Computed values

Calculations on C4H5EuN2O7S (P21/c) with HSE06 yield a calculated smallest direct gap of 1.83 eV.